First-principles data

compound  symmetry  method  calculated band gap [eV]
AlCo2ScC  Cmcm, no. 63  r²SCAN  0.00